Calculated properties

[r2SCAN+rVV10] orthorhombic Cu3Sn(021)/cubic TiC(100) interface: work per unit area to separate the interface into two free surfaces = 1.90 J/m², shortest interfacial contact distance = 1.95 angstrom, contact potential difference Φ(Cu3Sn) − Φ(TiC) = -0.115 eV
[r2SCAN+rVV10] trigonal Ag2F(01-11)/tetragonal ZrSiS(001) interface: work per unit area to separate the interface into two free surfaces = 0.996 J/m², shortest interfacial contact distance = 2.08 angstrom, contact potential difference Φ(Ag2F) − Φ(ZrSiS) = -0.104 eV
[r2SCAN+rVV10 with HSE06 band edges] cubic Si(110) with a cubic ScF3(100) overlayer: E_v(ScF3) - E_v(Si) = -6.30 eV, E_c(ScF3) - E_c(Si) = 1.38 eV
[r2SCAN+rVV10] rhombohedral Sb(0001)/cubic BaF2(111) interface (remark: this method failed a lab check: work of separation): work per unit area to separate the interface into two free surfaces = 0.327 J/m²
[r2SCAN+rVV10] TiTe2/monolayer GaTe junction: work of adhesion W_adh for rigid separation = 0.228 J/m², interface distance d = 3.77 angstrom, contact work function = 5.02 eV, change in E_vac after adding the 2D layer = -0.203 eV
[r2SCAN+rVV10 with HSE06 band edges] orthorhombic Ru4Si3(010)/rhombohedral CdCN2(01-12) interface (remark: this method failed a lab check: a barrier's change between two metals on one substrate): Schottky barrier to the conduction band = 1.80 eV, Schottky barrier to the valence band = 1.79 eV
[r2SCAN+rVV10] orthorhombic BaPd(010)/tetragonal InGaAs2(100) [zincblende (110)] interface (remark: this method failed a lab check: work of separation): work per unit area to separate the interface into two free surfaces = 1.03 J/m²
[r2SCAN+rVV10] I-42m Cu2ZnGeSe4(101) on R-3c Al2O3(01-12): work per unit area to separate the interface into two free surfaces = 0.614 J/m², shortest interfacial contact distance = 1.88 angstrom, interface dipole potential step ΔV = 0.890 eV